Calculations on a C atom (bonded to 3 F and C; C-F 1.33 to 1.37 Å, C-C 1.52 Å) of intact adsorbed hexafluoroacetylacetone (enol) on fluorinated monoclinic HfO2(001), with 7.6 bridging F per nm² (coverage 0.95 per nm²) with HSE06 ΔSCF on r2SCAN+rVV10 geometries (remark: its lab check passed, but had no case like this; one of several forms of this termination; the surface is metastable, as it has a lower form; at best metastable, as a reacted form is lower) yield a core-level C 1s binding energy (from the vacuum level of the adsorbate-free surface, calibrated to one measured line) of 297.92 eV.